DFT results

Formula & Symmetry & System & Theory & Remark & Result \\
\hline
YNi$_{2}$Cu & R-3m & - & GGA-PBEsol & - & lowest optical phonon at the zone centre (negative if imaginary) 95.06 cm⁻¹ \\
IrPdSi$_{2}$ & P2$_{1}$/m & - & optB88-vdW & - & density of states within about 0.2 eV of the Fermi level 0.251 states/eV per atom \\
Sr$_{2}$NiCuP$_{2}$ & P-6m2 & neutral phosphorus self-interstitial, 24-atom cell & HSEsol & - & density of states within about 0.4 eV of the Fermi level 0.180 states/eV per atom \\
CuC$_{2}$N$_{3}$ & Cmcm & tin incorporated on the copper sublattice, 1 in 6 & r2SCAN+D3(BJ) & - & lattice constant a 3.305 Å; lattice constant b 5.849 Å; lattice constant c 16.19 Å; mean distance from the doped site to its 2 nearest neighbours 2.281 Å; change in volume per atom 1.257 % \\
ordered W$_{0.25}$Mo$_{0.75}$Se$_{1.75}$Te$_{0.25}$ & Pm & neutral vacancy on the selenium sublattice (site 7 of 7), 24-atom cell, from the pure elements & rev-vdW-DF2 & doubtful: it includes the strain energy of another functional's geometry & formation energy 2.9 eV \\
LiSr$_{4}$Bi$_{3}$O$_{12}$ & Im-3m & - & GGA-PBEsol & - & volume 14 Å³ per atom \\
YMn4Si2 & Cmmm & - & r²SCAN & - & lattice constant a 3.863 Å; lattice constant b 12.91 Å; lattice constant c 3.840 Å; density 6.327 g/cm³; mean distance to the nearest neighbour 2.412 Å; shortest distance between two atoms 2.295 Å \\
fergusonite GdNbO$_{4}$ & - & - & SCAN+rVV10 & - & largest spin moment on one atom 6.829 μB \\
CoNi$_{2}$Cu & I4/mmm & (100)-oriented surface, 5.2 Å film & GGA-PBEsol & - & work function 4.9 eV \\
VPd$_{3}$ & Pm-3m & cerium incorporated on the vanadium sublattice, 1 in 8 & r²SCAN & - & density of states within about 0.4 eV of the Fermi level 0.936 states/eV per atom; spin polarisation near the Fermi level 47.81 %; net spin moment of the cell 11.01 μB; largest spin moment on one atom 1.792 μB \\
ordered GaSe$_{0.5}$S$_{0.5}$ & Cm & neutral vacancy on the selenium sublattice (site 3 of 3), 36-atom cell & HSE06+D3(BJ) & - & calculated widest gap near the Fermi level 1.424 eV; calculated gap between filled and empty levels 1.424 eV \\
Mg2Ti4CN & P-3m1 & (11-20) surface, 7.6 Å film & SOGGA & - & work function 3.3 eV \\
PbO$_{2}$ & Pnma & - & HSEsol & - & density of states within about 0.4 eV of the Fermi level 0.070 states/eV per atom \\
SrCaGe & F-43m & sodium incorporated on the calcium sublattice, 1 in 8 & r²SCAN & - & largest spin moment on one atom 0.070 μB \\
Mg$_{3}$Zr$_{4}$ & I4/mmm & - & EAM (force field) & - & elastic constant C44 45.73 GPa; Poisson's ratio (Hill average) 0.340; longitudinal speed of sound in a polycrystal 5.036 km/s; transverse speed of sound in a polycrystal 2.482 km/s; elastic Debye temperature 294.6 K \\
auricupride (AuCu$_{3}$) & - & gallium incorporated on the copper sublattice, 1 in 24 & r2SCAN+rVV10+SOC & doubtful & density of states within about 0.4 eV of the Fermi level 0.291 states/eV per atom \\